Sr3Sb5 (space group P-1) by r²SCAN+rVV10 => D(E_F) 0.34 per eV per atom
Rb6PbBr8 (space group R-3) by r²SCAN+rVV10 => Rb 4p PDOS per atom integrated over occupied states 6.0, centroid of the occupied Rb 4p PDOS (E_VBM = 0) -9.30 eV, Pb 6s PDOS per atom integrated over occupied states 2.0, centroid of the occupied Pb 6s PDOS (E_VBM = 0) -6.11 eV, Pb 6p PDOS per atom integrated over occupied states 1.4, Br 4p PDOS per atom integrated over occupied states 5.7
CoPTe (space group Pca21) by r2SCAN meta-GGA => electron DOS effective mass 1.8 m_0, 300 K effective density of conduction-band states N_C 6.2e+19 cm^-3, E_CB2 − E_CB1 0.06 eV, hole eff. mass 0.41 m_0, DOS effective mass m*_DOS (holes) 1.1 m_0, N_v at 300 K 2.7e+19 cm^-3
Ag2Zn3Ga8 (space group Cmmm) by r2SCAN meta-GGA => L* 92, CIELAB a* 1, b* coordinate in CIELAB colour space 1, CIELAB chroma 2
Hf2CrB6 (space group P6/mmm) by r2SCAN meta-GGA (remark: metallic, and in good metals electrons carry most of the heat) => K/μ 1.06, P-wave velocity V_P 7.61 km s⁻¹, S-wave velocity V_S 4.92 km s⁻¹, average sound velocity 5.40 km s⁻¹, Debye temperature θ_D 763 K, κ_L,min 2.2 W/mK
Mo4N3 (space group Imm2) by r2SCAN meta-GGA => average Bader charge of Mo 1.07 e, average Bader charge of N -1.42 e
SnS2 (space group P63/mmc) by r²SCAN+rVV10 => electron band mass 0.48 m_0
ordered YTe0.25Se0.5S0.25 (space group P2/m) by r2SCAN meta-GGA => mean Y Bader volume 16.4 Å^3, mean Te Bader volume 38.4 Å^3, mean Se Bader volume 32.6 Å^3, mean S Bader volume 28.4 Å^3
Hf2MnPt9 (space group P4/mmm) by r2SCAN meta-GGA => V/N 15.7 Å³ per atom
C20H14CuO10 (space group P-1) by r²SCAN+rVV10 => magnetic moment per atom 0.02 μB/atom
Y2Zr2N3 (space group C2/m) by r2SCAN meta-GGA => shear modulus μ 106 GPa, Young's modulus 260 GPa, Poisson ratio 0.23, D_calc 6.16 g/cc, bulk modulus 156 GPa, universal elastic anisotropy index 0.22
stillwellite-type BaBAsO5 by HSE06 hybrid DFT => computed bandgap energy 5.82 eV